First-principles data

According to transition-state theory on r2SCAN+rVV10, the reaction RuO4 → RuO3* + O* at a full inhibitor layer of benzotriazole (bound by benzotriazole → C6H4N3* + ½ H2; 5.0 per nm²), less one molecule per cell, on bare TiN(100) (1.78 nm² cell, gas at 10 Pa) (remark: not checked against measurements; from a constrained structure, not a true saddle; the rate leaves out the wait in a deeper state, so may be far too fast; the top may be a constrained point on the way into the layer; with estimated vibrations) has a log10 of the reverse rate constant in s⁻¹ (250 °C) of -34.3 and a log10 of the reaction probability per collision (250 °C) of -6.3. According to optB88-vdW//rev-vdW-DF2, the reaction Pt(CH3C(O)CHC(CH2)O)* → Pt* + CH3C(O)CHC(CH2)O* on Si-terminated PtSi(011) (axes b < a < c) (remark: this method puts whole depositions too far uphill) has a reaction energy (each species adsorbed separately) of -0.16 eV.